Computed values

With r²SCAN, we obtain for a zinc dopant on a silicon site in β-Si₃N₄ (μ_tot(q = -1) = 1 μB, μ_tot(q = -2) = 0 μB) (remark: such energies were too low in their lab check) an E_em for electron capture at q = -1 (vertical, if radiative) of 3.26 eV and a vertical photoionisation energy for hole release from charge state -1 of 1.73 eV.

With LDA, we obtain for a 5-layer stack of MoS2 in AbA BaB AcA CbC BcB stacking (sites lettered from the bottom, anions in capitals) (remark: not checked against measurements) a V_2 − V_1 (mean electrostatic potential at each layer's atoms, layers numbered from the bottom) of 13.7 mV, a V_3 − V_2 (mean electrostatic potential at each layer's atoms, layers numbered from the bottom) of -80.8 mV, a V_4 − V_3 (mean electrostatic potential at each layer's atoms, layers numbered from the bottom) of -83.5 mV and a V_5 − V_4 (mean electrostatic potential at each layer's atoms, layers numbered from the bottom) of -15.5 mV.

Calculations on an ordered monolayer of the carboxylic acid C9H18O2 (R-COOH → RCOO* + ½ H2, R = octyl) on adsorbate-free W(110) surface (packing density 3.54 molecules/nm², 1 per supercell) with rev-vdW-DF2 (remark: this kind of calculation missed its lab check; such changes were mostly too negative; a carboxylate has bent over, and binds through its carbon too) yield a work function change upon coating of -1.08 eV.

Calculations on the gas-phase dissociative electron attachment e⁻ + PH(NMe2) → P(NMe2) + H⁻ with CCSD(T)//ωB97X-D3(BJ) (remark: not checked against measurements; spin-contaminated) yield a thermodynamic threshold energy at 0 K of 2.40 eV.

With r²SCAN + a Boltzmann size-effect model, we obtain for TiRe (Pm-3m) ((001) top surface, current along [100], single crystal with fully diffuse surfaces) (remark: not checked against measurements; its bulk resistivity comes from a calculation that missed its lab check) a 295 K resistivity of a square nanowire, 5 nm × 5 nm cross-section of 19.3 μΩ cm, a 295 K resistivity of a square nanowire, 10 nm × 10 nm cross-section of 12.8 μΩ cm and a 295 K resistivity of a square nanowire, 20 nm × 20 nm cross-section of 9.53 μΩ cm.

Calculations on the reaction O-[C3H9Si]* + InCp → O-In* + [C3H9Si]C5H5 (InCp = (cyclopentadienyl)indium) at a full inhibitor layer of (dimethylamino)trimethylsilane (bound by SiMe3(NMe2) + H* → SiC3H9* + C2H7N; 2.8 per nm²) on amorphous SiO₂ with 4.1×10¹⁴ OH/cm² (in-plane cell area 1.45 nm², pressure of the gas 10 Pa) with transition-state theory on HSE06-D3(BJ)//r²SCAN+rVV10 (remark: not checked against measurements; one patch of a glass that a learned potential made; the slab has a lower form; with estimated vibrations) yield a log10 of the forward rate constant from the adsorbed state (s⁻¹) at 250 °C of -10.9.

Calculations on surface decomposition of SiCl₃* to SiCl₂* + Cl* on the Si termination of Mo₃Si(110) with RPBE//rev-vdW-DF2 (remark: not checked against measurements) yield a reaction energy for separately adsorbed reactants and products of 0.15 eV.

With transition-state theory on HSE06-D3(BJ)//r²SCAN+rVV10, we obtain for the reaction Ru(acac)2(CO)2 → Ru(acac)(CO)2* + acac* (Ru(acac)2(CO)2 = bis(acetylacetonato)dicarbonylruthenium) on amorphous Ta₂O₅ with 4.7×10¹⁴ OH/cm² (in-plane cell area 1.27 nm², pressure of the gas 10 Pa) (remark: r2SCAN+rVV10 missed its lab check on sticking probabilities; crowded by its periodic images; from a constrained structure, not a true saddle; one patch of a glass that a learned potential made; the product can fall back, so it assumes a further step that takes 1 s; the slab has a lower form; with estimated vibrations) a log10 of the net rate per site in s⁻¹ at 150 °C, ignoring competing reactions of -15.3, a log10 of the net rate per site in s⁻¹ at 250 °C, ignoring competing reactions of -12.5, a log10 of the net rate per site in s⁻¹ at 350 °C, ignoring competing reactions of -12.9 and a log10 of the net rate per site in s⁻¹ at 450 °C, ignoring competing reactions of -13.4.

With r²SCAN+rVV10, we obtain for a freestanding (211)-oriented antipolar Pbca Hf₀.₅Zr₀.₅O₂ thin film with a thickness of 5 cation layers (hkl relative to a 10.0 Å × 5.2 Å × 5.1 Å cell, alternating Hf and Zr cation planes, unpassivated) (remark: this method missed its lab check) a bulk-referenced out-of-plane strain between cation planes 1 and 2 (labeled from the higher-vacuum-level side) of 0.3 %, a bulk-referenced out-of-plane strain between cation planes 2 and 3 (labeled from the higher-vacuum-level side) of 0.1 %, a bulk-referenced out-of-plane strain between cation planes 3 and 4 (labeled from the higher-vacuum-level side) of 0.1 % and a bulk-referenced out-of-plane strain between cation planes 4 and 5 (labeled from the higher-vacuum-level side) of 0.3 %.

Calculations on a zinc antisite on the gallium site adjacent to a zinc antisite on the gallium site in monoclinic InGaZnO₄ (P2/m) (Ga/Zn row ordering, q = -1, S = 1/2, near-Cs symmetry) with DD-PBE0 on HSE06 geometries yield a summed spin population Σρ(Ga) of 0.00 electrons, a summed spin population Σρ(In) of 0.00 electrons, a summed spin population Σρ(O) of 0.99 electrons and a summed spin population Σρ(Zn) of 0.01 electrons.

Calculations on the removal of one surface atom as Ru(g) on RuO₂(110) at zero adsorbate coverage (surface area of 1.18 nm² per cell) with r²SCAN+rVV10 (remark: not checked against measurements; an upper bound) yield a removal energy at the easiest site found, with any ligands taken from the surface of 8.70 eV.

With r²SCAN, we obtain for oxygen interstitial (O_i) in amorphous In-Zn oxide with In:Zn = 2:1 (charge 0, as a peroxide ion, with O bonded to Zn at 2.02 Å, In at 2.31 Å, and O bonded to In at 2.12 Å, Zn at 2.15 Å, Zn at 2.16 Å) (remark: a learned potential made the glass) an O–O bond length of 1.509 Å, a highest local vibrational mode frequency of the defect (harmonic, frozen host) of 838 cm-1 and a mean Bader atomic charge Q_B of the specified O atoms of -0.72 e.

With GGA-PBEsol, we obtain for vacancy-compensated Ba-doped Pca2₁ Hf₀.₅Zr₀.₅O₂, Ba on 3.12% of cation sites and vacancies on 1.56% of O sites ((111) thin film under -2% biaxial strain, one quasirandom Zr₁₆Hf₁₅BaO₆₃ supercell) (remark: not checked against measurements) a mean static k value at fixed strain of 23.5, a κ along the surface normal of the film (static, fixed strain) of 25.0, an average high-frequency dielectric constant ε_∞ of 5.32, a κ along the long axis a (static, fixed strain) of 20.6, an ε_22(0), electronic plus ionic, at fixed strain of 24.5 and a static dielectric constant along the polar c axis at fixed strain of 25.5.

With transition-state theory on rev-vdW-DF2//r²SCAN+rVV10, we obtain for isopropoxodimethylaluminium adsorbed on Ru(0001) (clean surface) (in-plane cell area 1.01 nm², pressure of the gas 10 Pa) (remark: this method missed its lab check on desorption) a log10 of the fractional coverage of physisorbed or chemisorbed intact molecules in equilibrium with the gas at 250 °C, not counting reactions of 0.0.

With PBEsol + Boltzmann transport with a constant mean free path, we obtain for tetragonal Ta₃Ga₂ (P4/mbm) (r2SCAN-optimized geometry) (remark: the same calculation in r2SCAN missed its lab check; so anisotropic that a polycrystal's value can lie far from the mean) a Hall carrier concentration n_H at 295 K (from the magnitude of the mean R_H) of 2.47 ×10²² cm⁻³ and a Hall mobility per nm of mean free path at 295 K of 1.35 cm2/V·s.

Calculations on an isolated neutral Cd–Lu atom pair (lowest state identified, spin-unrestricted SCF) with scalar-relativistic CCSD(T) (remark: unlike r2SCAN's) yield a net number of unpaired electrons at 2 Å of 1.

With DD-r²SCAN, we obtain for B on Ga's site in zinc-blende GaAs (F-43m) (in its lowest form at each charge) a one third of the trace of the isotropic elastic dipole tensor, Tr(P)/3, in the 0 charge state (positive if the defect expands the lattice) of -10.0 eV.

Calculations on orthorhombic LaPtGa (Pnma) (relaxed using the r2SCAN functional, b the shortest axis and c the longest) with HSE06 + Boltzmann transport with a constant mean free path (remark: the same calculation in r2SCAN missed its lab check; the mean Hall coefficient's sign depends on the scattering that is assumed) yield a low-field Hall coefficient R_0 for H ∥ a at T = 295 K of 0.110 ×10⁻¹⁰ m³/C, a normal Hall coefficient at 295 K (low field along b, negative for n-type conduction) of -3.79 ×10⁻¹⁰ m³/C, an ordinary Hall resistivity per unit field ρ_H/B at 295 K for weak B along c (negative for electron-like conduction) of -1.25 ×10⁻¹⁰ m³/C and an ordinary Hall coefficient R_0 in the weak-field limit at 295 K, averaged over directions (negative for electron-like carriers) of -1.65 ×10⁻¹⁰ m³/C.

With LAK on r²SCAN geometries, we obtain for an In atom (bonded to 4 O and 1 H; to 4 O without the defect; 1.97 Å from the defect) at an O vacancy holding two H (charge +2; as one H on metal and a hydroxyl; the missing O was bonded to 3 In and 1 Zn; nearest metals In at 1.9 Å, In at 2.3 Å, Zn at 2.6 Å, In at 2.8 Å and In at 3.4 Å) in amorphous In-Ga-Zn-O (In:Ga:Zn = 10:1:1) (remark: such values missed their lab check, which had only other elements; a learned potential made the glass) an indium-115 quadrupolar coupling C_Q of -294 MHz.

With r²SCAN + Boltzmann transport with electron-phonon scattering, we obtain for MoNiP2 (P63/mmc) (remark: this method missed its lab check) an a-axis phonon-limited resistivity at 295 K of 21.8 μΩ cm, a phonon-limited electrical resistivity along c at 295 K of 20.9 μΩ cm, a 295 K lattice-scattering resistivity ρ_ph (harmonic mean over the three principal axes) of 21.5 μΩ cm and an electron mean free path λ at 295 K, from the ρλ product and the phonon-limited resistivity of 9.71 nm.

With HSE06, we obtain for a bromine dopant on an oxygen site in monoclinic HfO₂ (P2₁/c) (O site in a shell of 3 Hf, mean radius 2.08 Å, charge states +1 and 0 with net moments of 0 μB and 1 μB respectively) (remark: from an extrapolated curve; such barriers missed their lab check, and real ones can be far lower) a classical e⁻ capture barrier (CCD curve crossing, q_initial = +1) of 0.02 eV and a Marcus activation energy for electron capture by the defect in charge state +1 of 0.03 eV.

With B3LYP-D4/C-PCM, we obtain for the aqueous oxidation of the Si-H bond of Si(OH)-H on an edge of a ten-atom cage cut from silicon and capped with H, as on a (100) face (a cluster model of silicon) by HO2⁻ (3 additional explicit water molecules, 1 M etchant, stepwise oxidation) (remark: this method missed its lab check) a free energy rise between the two structures that determine the ωB97M-V barrier (25 °C) of 60.7 kJ mol⁻¹.

With harmonic transition-state theory on r²SCAN+rVV10//rev-vdW-DF2, we obtain for the reaction Ti(CH3CH(CH3)O)(NH2)* → Ti(CH3CH(CH3)O)* + NH2* on N/Ti-terminated TiN(100) (remark: the same calculation in rev-vdW-DF2 missed its lab check on barriers) a log10 of the forward rate coefficient in s⁻¹ at 200 °C of -9.4, a log10 of the forward rate coefficient in s⁻¹ at 300 °C of -5.5, a log10 of the forward rate coefficient in s⁻¹ at 400 °C of -2.8 and a log10 of the reverse rate constant in s⁻¹ at 300 °C, per site at unit coverages of 10.4.

Calculations on an unsupported (0001) film with a thickness of 0.42 nm, made of hexagonal VSi₂ (P6₂22) (number of atomic layers: 2, T: 300 K, transport axis: [112̄0]) with r²SCAN (remark: not checked against measurements; magnetic here, unlike the bulk, perhaps spuriously) yield a ballistic conductance per unit width for a Fermi level shift of -0.2 eV of 0.949 G₀/nm, a ballistic conductance per unit width for a Fermi level shift of -0.1 eV of 1.01 G₀/nm, a ballistic conductance per unit width for a Fermi level shift of +0.1 eV of 1.57 G₀/nm and a ballistic conductance per unit width for a Fermi level shift of +0.2 eV of 2.37 G₀/nm.

Calculations on an In atom (neighbours O at 2.09, 2.09, 2.12, 2.21 and 2.30 Å; nearest metal Ga at 3.11 Å; 4.92 Å from the defect) at an O vacancy (charge +1; the missing O was bonded to 3 Ga and 1 Zn; nearest metals Ga at 1.7 Å, Ga at 2.0 Å, Ga at 2.4 Å, Zn at 2.6 Å and Ga at 3.6 Å) in amorphous In-Ga-Zn-O (In:Ga:Zn = 1:4:1) with LAK on r²SCAN geometries (remark: a learned potential made the glass; this form is never the stable one in HSE06) yield a s contribution to the local spin moment in the PAW sphere of 0.004 electrons, a n_p↑ − n_p↓ within the atomic PAW sphere of 0.002 electrons and a d-orbital spin population in the atom's PAW sphere of 0.000 electrons.

With r²SCAN with a full core hole, we obtain for an O atom (neighbours Zn at 1.87 Å (which has 4 O), In at 2.03 Å (5 O), In at 2.14 Å (6 O); 2.9 Å from the defect) at an O vacancy (charge +2; the missing O was bonded to 2 In and 1 Ga; nearest metals In at 2.2 Å, Ga at 2.5 Å, Zn at 3.2 Å, Zn at 3.3 Å and In at 3.3 Å) in amorphous In-Ga-Zn-O (In:Ga:Zn = 5:1:6) (broadening of 1 eV, energy axis shifted so the ZnO peak matches experiment) (remark: such values missed their lab check; a learned potential made the glass; includes a lasting rearrangement of the glass) an onset energy of the oxygen K-edge NEXAFS spectrum at the 0.25 Mb level of 531.36 eV, a normalized first moment of the O K-edge XAS spectrum over 528–548 eV of 538.66 eV, an energy of the 1st of 3 peaks in the oxygen K-edge X-ray absorption spectrum of 533.5 eV, an energy of the 2nd of 3 maxima in the oxygen K-edge X-ray absorption spectrum of 540.6 eV and an E_peak (O K-edge absorption, peak 3 of 3) of 546.4 eV.

Calculations on the transition state of the gas-phase ligand exchange Ru(C2H5)Cp(CO)2 + SiCl4 → RuCpCl(CO)2 + SiCl3CH2CH3 (singlet reaction channel) with ωB97X-D3(BJ) yield an absolute frequency of the imaginary mode of 138 cm-1 and a Hirshfeld group charge Q of the atoms originating from the first reactant of 0.53 e.

Calculations on the gas-phase addition MoO2F2 + HCl → MoO(OH)ClF2 with ωB97M-V//ωB97X-D3(BJ) (remark: not checked against measurements) yield a ΔH_rxn at 298 K of -21.8 kJ mol⁻¹, a reaction free energy ΔG at 100 °C and 1 bar of 27.0 kJ mol⁻¹, a reaction free energy ΔG at 200 °C and 1 bar of 40.3 kJ mol⁻¹, a reaction free energy ΔG at 300 °C and 1 bar of 53.4 kJ mol⁻¹ and a reaction free energy ΔG at 400 °C and 1 bar of 66.5 kJ mol⁻¹.

Calculations on Sc- and Ta-codoped o-Hf₀.₅Zr₀.₅O₂ (Pca2₁), Sc at 3.12% and Ta at 3.12% of the cation sublattice (σ = 0, single SQS configuration, Hf₁₅Zr₁₅ScTaO₆₄) with r²SCAN+rVV10 yield an effective coordination number (ECN) of Sc of 6.7, a mean bond length around Sc of 2.160 Å, an effective coordination number (ECN) of Hf of 6.8, a mean bond length around Hf of 2.132 Å, an effective coordination number (ECN) of Zr of 6.8 and a mean bond length around Zr of 2.144 Å.

Calculations on the gas-phase dissociative electron attachment e⁻ + Mo(NCMe)2 → Mo(NCMe)⁻ + MeCN (NCMe: acetonitrile) with B2GP-PLYP-D3(BJ)//ωB97X-D3(BJ) (remark: not checked against measurements; a ground state's spin is unsure) yield a thermodynamic threshold energy at 0 K of -0.12 eV.

With r²SCAN+rVV10//rev-vdW-DF2, we obtain for Rh(s) growth from the gas-phase reactants RhH(PF₃)₄ + 2 H₂O₂ with 4 POF₃ and 5/2 H₂ as gaseous by-products (remark: this method missed its lab check, putting depositions too far uphill) a reaction energy from total electronic energies of -7.06 eV, a free energy of reaction, ΔG_r, at 200 °C and a partial pressure of 1 bar for each gas of -9.41 eV, a free energy of reaction, ΔG_r, at 300 °C and a partial pressure of 1 bar for each gas of -9.80 eV and a free energy of reaction, ΔG_r, at 400 °C and a partial pressure of 1 bar for each gas of -10.18 eV.

Calculations on an ordered monolayer of the sulfonic acid C8H18O3S (R-SO3H → RSO3* + H*, R = octyl, H* on a surface anion) on anatase-type TiO₂ with a clean exposed (101) plane (packing density 3.45 molecules/nm², 2 per supercell) with r²SCAN+rVV10 on rev-vdW-DF2 geometries (remark: this kind of calculation missed its lab check; such changes were mostly too negative) yield a work function change upon coating (vacuum level shift, no band bending) of -0.80 eV.